Calculated properties

Si: silicon with 3 P added and 4 Si removed, in charge state +1, structure 8b0b0e
functional: PBEsol
relative energy (starting structure = 0): 0.27 eV

HfO2: monoclinic HfO2 with 2 N and 1 O added, structure 1a75b0
functional: r2SCAN
relative energy (starting structure = 0): -3.92 eV